Calculated properties

HSE06 ΔSCF on r2SCAN geometries gives an O atom (neighbours Ga at 1.84 Å (which has 4 O), In at 2.17 Å (6 O), In at 2.22 Å (6 O), In at 2.59 Å (6 O); 3.96 Å from the defect) at an O vacancy holding one H (charge +1; as H on metal; the missing O was bonded to 2 Ga and 1 Zn; nearest metals Zn at 2.2 Å, Ga at 2.2 Å, Ga at 2.4 Å, Zn at 2.8 Å and Ga at 3.2 Å) in InGaZnO₄ in the amorphous state (remark: not checked against measurements; a learned potential made the glass; without the cell's charged background, about 0.2 eV higher per unit of positive charge) an O 1s core-level shift (CLS) from the mean O binding energy in the pristine film of -0.10 eV.